formula  space group  case  theory  result
BiPd3Mg2  C2/m, #12  -  GAM  near-Fermi-level density of states (DOS, window half-width ≈ 0.4 eV) 0.357 states/eV per atom
Mo4BSi  P4/mcc, #124  -  mTASK  near-Fermi-level density of states (DOS, window half-width ≈ 0.4 eV) 0.623 states/eV per atom
Mg2Pd  I41/amd  -  optB88-vdW  near-Fermi-level density of states (DOS, window half-width ≈ 0.4 eV) 0.377 states/eV per atom
Pt5Se8Te2  P-1  Cl substituting for Se (site 1 of 4), 1 in 16  r²SCAN+D3(BJ)  near-Fermi-level density of states (DOS, window half-width ≈ 0.4 eV) 0.294 states/eV per atom
ZnRhY  P31m, #157  neutral Y antisite on the Zn site (Y(Zn)), calculated in a cell of 27 atoms  HSE06  near-Fermi-level density of states (DOS, window half-width ≈ 0.4 eV) 0.448 states/eV per atom
Zr5Ru  P4/mmm  Y substituting for Zr (site 3 of 3), 1 in 20  optB86b-vdW  near-Fermi-level density of states (DOS, window half-width ≈ 0.4 eV) 1.175 states/eV per atom
Pd2Sc5As  Fmmm, #69  neutral As antisite on the Pd site (As(Pd)), calculated in a cell of 32 atoms  HSE06  near-Fermi-level density of states (DOS, window half-width ≈ 0.4 eV) 0.590 states/eV per atom
Ir4Y2GeSi3  P-4m2, #115  neutral Ge antisite on the Ir site (Ge(Ir)) (site 2 of 3), calculated in a cell of 30 atoms  r2SCAN  near-Fermi-level density of states (DOS, window half-width ≈ 0.4 eV) 0.432 states/eV per atom
AlCu6Co  P4/mmm, #123  -  r2SCAN  near-Fermi-level density of states (DOS, window half-width ≈ 0.4 eV) 0.351 states/eV per atom; maximum atom-resolved spin moment 1.884 μ_B
Y6NiSn2  P-62m  Ge substituting for Sn, 1 in 6  HSE06  near-Fermi-level density of states (DOS, window half-width ≈ 0.4 eV) 0.978 states/eV per atom
NiNbSi2  P4/nmm, #129  -  OFR2  near-Fermi-level density of states (DOS, window half-width ≈ 0.4 eV) 0.528 states/eV per atom; spin polarisation near the Fermi level -8.66 %; maximum atom-resolved spin moment 0.322 μ_B
Sn6Ru4Gd  I-42m, #121  Sb substitutional on Sn (Sb(Sn)) (site 1 of 2), 8.33% Sb doping  r2SCAN  near-Fermi-level density of states (DOS, window half-width ≈ 0.4 eV) 0.460 states/eV per atom; spin polarisation near the Fermi level -1.57 %; net spin magnetisation per cell 14.19 μ_B; maximum atom-resolved spin moment 6.819 μ_B